Computed values

We ran PET-MAD-S 1.6 (machine-learned potential) on the (101) surface of Ru2Al3 in I4/mmm (12.0 Å film) and found that its surface energy is 2.72 J/m².
When VMnFeCo in F-43m is calculated with r2SCAN meta-GGA (remark: doubtful), the lattice constant a is 5.822 Å.
When a neutral Ta-on-Pt antisite (next to 6 Se) in a sheet of Pt3TaTeSe7 (36-atom cell) is calculated with HSE06 hybrid DFT, the density of states within about 0.4 eV of the Fermi level is 0.034 states/eV per atom.
When a substitutional Te impurity at the Cl site in CdBiS2Cl in C2/m (1 in 6) is calculated with HSE06 hybrid DFT, the calculated widest gap near the Fermi level is 0.949 eV, the calculated gap between filled and empty levels is 0.949 eV, the net spin moment of the cell is 1 μB and the largest spin moment on one atom is 0.576 μB.